Compound  Case  Theory  Remark  net Bader charge of the reacting Ru atom at the TS [e]  net Bader charge of the reacting Hf atom at the TS [e]  net Bader charge of the reacting N atom at the TS [e]
Ru(0001) (clean surface)  reaction HfCp(NMe2)3 → Hf(C5H5)(NMe2)2* + NMe2* (HfCp(NMe2)3 = (cyclopentadienyl)tris(dimethylamido)hafnium) at a full inhibitor layer of ethanol (bound by EtOH → C2H5O* + ½ H2; 5.7 per nm²), simulation cell cross-section 1.57 nm²  r2SCAN+rVV10  an unconfirmed saddle; includes a rearrangement of the surface; the inhibitors move aside, over an unknown barrier  0.01  2.43  -1.11